Within CCSD(T)//ωB97X-D3(BJ), the ionizing electron–MoF2(OH) collision in the gas phase that yields the MoF2 cation, a neutral OH fragment and 2 free electrons (remark: not checked against measurements) is found to have a 0 K thermochemical limit for the reaction of 13.29 eV.
The reaction Ge-O + H2 → Ge-H + H-O of one molecule with one Ge-O bond in a-GeO2 (for one 1.77 Å Ge–O bond chosen for its low-energy transition state, attacked Ge coordinated by 4 O, leaving O by 2 Ge, Ge–O–Ge angle 116°) was studied in PBE0-D3(BJ) on r²SCAN+rVV10 geometries (remark: not checked against measurements; a learned potential made the glass), where its energy of the unreacted molecule adjacent to the bond vs. the isolated molecule and guest-free glass equals -0.13 eV.
Within r²SCAN+rVV10, the etch step (*O)3SiF + H2O(g) → (*O)2SiF(OH) + *OH (H2O breaking the Si-O back bond) on amorphous SiO2 with 1.4 free OH per nm² (at the Si that starts bonded to F at 1.58, O at 1.62, O at 1.64 and O at 1.66 Å, whose 1.66 Å bond breaks, 1.45 nm² cell) (remark: not checked against measurements; one patch of a glass that a learned potential made; one site of one small amorphous model; the surface is metastable, as it has a lower form) is found to have a ΔE_ads prior to reaction (< 0 when bound) of -0.77 eV, a ΔE_rxn from isolated reactants to product of -1.76 eV and an E(product) − E(separated reactants) at the best site found of -1.81 eV.
gaseous SiHMe(OEt)2 (name: diethoxy(methyl)silane (DEMS)) was studied in ωB97X-D3(BJ), where its Si–H distance (center to ligand) equals 1.485 Å, its Si–C distance (center to ligand) equals 1.856 Å, its Si–O distance (center to ligand) equals 1.646 Å, its C–Si–H angle equals 113 °, its smallest angle subtended at silicon by its carbon and oxygen neighbours equals 106 ° and its largest C–Si–O bond angle equals 112 °.
a shorted capacitor of polar (Pca21) HfO2 (001) between Si-ended WSi2(001) electrodes (8 cation planes thick, tetragonal WSi2 strained to fit the film, abrupt single-domain model, polarization counted from cubic fluorite) was studied in LDA on r²SCAN+rVV10 geometries (remark: the same calculation in HSE06 missed its lab check), where its electron Schottky barrier height with polarization pointing away from the interface equals 1.54 eV, its Schottky barrier for electrons ΦBn (P toward the contact) equals 2.14 eV, its p-type Schottky barrier with polarisation pointing away from the interface equals 2.82 eV and its hole injection barrier at the electrode to which the polarization points equals 2.22 eV.
Within rev-vdW-DF2, Br-precovered Mo(110) (6.2 Br per nm²) with adsorbed N2H4 (A = 1.12 nm²) is found to have a net QTAIM charge on the adsorbate of 0.10 e, a work-function difference between the surface with and without the adsorbate of -0.47 eV and a top harmonic vibrational frequency of the adsorbed species of 3362 cm-1.
atomic Al adsorbed on Al/Sc-terminated Al3Sc(111) was studied in RPBE//rev-vdW-DF2 (remark: the same calculation in rev-vdW-DF2 missed its lab check), where its formation energy with solid elemental Al as reference equals 0.10 eV.
the SiI2CH2CHCH2* → SiICH2CHCH2* + I* step on the Ni-terminated δ-Ni2Si(100) slab (axes b < a < c) was studied in harmonic transition-state theory on RPBE//rev-vdW-DF2, where its 200 °C forward rate constant, log10(k/s⁻¹) equals 12.1, its 300 °C forward rate constant, log10(k/s⁻¹) equals 12.1, its 400 °C forward rate constant, log10(k/s⁻¹) equals 12.1 and its log10 of the reverse rate coefficient in s⁻¹ per surface site at 300 °C, for unit coverages of the reacting species equals 9.2.
cleavage of chlorine from surface-bound SiCl2I2, with SiClI2 and Cl both staying adsorbed, on C54-TiSi2(111) terminated by silicon was studied in rev-vdW-DF2 (remark: not checked against measurements), where its ΔE_rxn (species adsorbed separately) equals -0.93 eV.
an interstitial O2 molecule in a-InZnO with In:Zn = 1:5 (at the edge of a void, where it stays an S = 1 O2 molecule at net charge 0, one O with no metal neighbor and the other attached to Zn at 2.27 Å) was studied in HSE06 hybrid DFT (remark: a learned potential made the glass; not checked against measurements, and a related check on crystals missed; one site in one model), where its effective electron–electron correlation energy U equals -0.05 eV.
ZnEt2 adsorbed on bare Ru(0001) (coverage 0.63 per nm², reacted: split into ZnC2H5 (on Ru) and C2H5 (on Ru), 1 Zn-C bond opened) was studied in r²SCAN+rVV10, where its ΔEc,nl on adsorption (nonlocal dispersion term) equals -0.62 eV.
Within ωB97X-D3(BJ), gaseous CCl3O⁻ (singlet, anion of: trichloromethoxy radical) is found to have a bond distance d(C–Cl) of 1.914 Å and a C–O distance of 1.196 Å.
Within r²SCAN-D4//PBE0-D3(BJ), the gas-phase reaction Al(C2H5)2F → AlH(C2H5)F + C2H4 (remark: the same calculation in ωB97M-V missed its lab check) is found to have an enthalpy change for the reaction at 298 K of 130.4 kJ mol⁻¹.
the oxygen vacancy (V_O) with adjacent aluminum-for-hafnium substitution (2 Al for 2 Hf) near the interface of amorphous In2O3 with amorphous HfO2 (d_int = 0.0 Å (in a-HfO2, from interface #1)) was studied in HSE06 hybrid DFT (remark: one site in one model; a metastable level; the defect moves or rebonds away from this site; a nearby site is lower; a lower state of another sort isn't counted; this method missed its lab check), where its (+1/0) charge transition level above the a-In2O3 VBM equals 1.31 eV.
the decomposition of surface-bound CH2NH to surface-bound CH2N and hydrogen adatom on Rh(111) was studied in rev-vdW-DF2, where its breaking N-H bond distance at the TS equals 1.40 Å, its ν‡ (magnitude of the imaginary frequency, fixed slab) equals 1132 cm-1, its Bader charge on the adsorbate in the transition state (net) equals -0.32 e and its ΔZPE‡ (forward) equals -0.16 eV.
Within DFT (PBEsol), S_Si substitutional defect at the coincidence-site interface of tetragonal-phase WSi2(110) and Ta-terminated WC-structured TaN(0001) (1 solute per 0.71 nm², 4:9 surface unit cell match, twist angle 0.2°, TaN strain 3.1% and 2.3%) (remark: not checked against measurements; an idealized interface, with no sites tried inside the TaN) is found to have a lowest segregation energy, referenced to a substitutional site in bulk WSi2 (negative values favour segregation) of -1.22 eV.
Within rev-vdW-DF2, SiFI3 adspecies on the Si termination of NiSi2(111) is found to have a F-Si bond length of the adsorbed species of 1.60 Å and a Si-I bond length of the adsorbed species of 2.45 Å.
the cyclo-CH(SiH3)CHCHCHCH adsorption structure on CoSi(100) with Co/Si surface termination was studied in rev-vdW-DF2 (remark: some starts fell apart, so it may be short-lived), where its minimum bond length from adsorbed-species silicon to surface cobalt equals 2.29 Å, its shortest Si-Si bond length at the adsorbate/surface interface equals 2.90 Å, its minimum bond length from adsorbed-species hydrogen to surface cobalt equals 1.51 Å, its minimum bond length from adsorbed-species carbon to surface cobalt equals 2.06 Å, its max. Si-H bond length (adsorbate) equals 1.85 Å and its Si-C bond length of the adsorbed species equals 1.94 Å.
Within DFT (PBEsol), a substitutional rhenium atom in Al (remark: this method missed its lab check) is found to have a V_rel of -8.8 Å^3, a rate of change of formation energy with (111) in-plane biaxial tensile strain of 50 meV/% and a strain coefficient of the formation energy for uniaxial stress along [100], tension positive of 13 meV/%.
A copper substitutional on zirconium in m-ZrO2 (charge -2, spin 1/2, about C1 symmetry, nucleus: Zr with 7 O at 2.01 to 2.31 Å, 3.6 Å from the atom with the most spin) was studied in r²SCAN on HSE06 geometries (remark: hardly checked against measurements for such a metal; the isotropic part lacks core polarization; in a test radical the isotropic part was over 25% off the all-electron value), where its ⁹¹Zr anisotropic hyperfine coupling constant b (A∥ = a + 2b) equals -0.86 MHz.
Within CCSD(T)//PBE0-D3(BJ), the gas-phase reaction CH3NCHC(CH2)OH → CH2NCHC(CH2)OH + H (remark: not checked against measurements) is found to have an enthalpy change for the reaction at 298 K of 355.5 kJ mol⁻¹.
gaseous YBr2⁺ (singlet, cation of: yttrium dibromide) was studied in ωB97X-D3(BJ), where its vibrational wavenumber in the harmonic approximation (mode 1 out of 3, lowest first) equals 58 cm-1, its vibrational wavenumber in the harmonic approximation (mode 2 out of 3, lowest first) equals 308 cm-1 and its vibrational wavenumber in the harmonic approximation (mode 3 out of 3, lowest first) equals 347 cm-1.
Within HISS, F on O's site in amorphous Ga-Zn oxide (Ga:Zn = 1:1) (at an O site originally bonded to Ga at 1.80 Å, Ga at 1.83 Å, Zn at 1.95 Å, Fermi level at the conduction band minimum, against ½F2 and ½O2) (remark: a learned potential made the glass; not checked against measurements; one site in one model) is found to have a formation energy in charge state +1 of 0.18 eV and a formation energy in charge state -1 of 0.47 eV.
Within r2SCAN meta-GGA, an O atom (bonded to 3 In at 2.10 to 2.15 Å) (the lower in coupling of 2 such) in amorphous indium gallium zinc oxide with an atomic ratio of In:Ga:Zn = 10:1:1 (defect-free, melt-quenched sample 2) (remark: such values missed their lab check; a learned potential made the glass) is found to have a ¹⁷O quadrupole coupling C_Q (eQV_zz/h) of 2.10 MHz and a η (EFG) of 0.14.